DFT results

DD-PBE0 on HSE06 geometries gives a lanthanum–aluminum defect pair (La(Zr)–Al(Zr)) in ordered Hf0.5Zr0.5O2 (Pc, monoclinic) (polar orthorhombic phase, Hf and Zr in alternate (001) planes, charge -1, spin 1/2, about C1 symmetry, nucleus: Zr with 7 O at 2.06 to 2.22 Å, 2.15 Å from the atom with the most spin) (remark: this charge is never the stable one; the isotropic part is numerically unsure by about 3 MHz; the isotropic part lacks core polarization) an isotropic ⁹¹Zr hyperfine coupling a of 6.46 MHz.
r2SCAN on HSE06 geometries predicts that an oxygen–titanium defect pair (O(i)–Ti(Zr)) in monoclinic zirconia (P2_1/c, monoclinic) (charge -1, spin 1/2, about C1 symmetry, nucleus: Zr with 8 O at 2.07 to 2.36 Å, 2.2 Å from the atom with the most spin) (remark: this charge is never the stable one; the isotropic part is numerically unsure by about 3 MHz; the isotropic part lacks core polarization; in a test radical the isotropic part was over 25% off the all-electron value) has an isotropic ⁹¹Zr hyperfine coupling a of 10.6 MHz.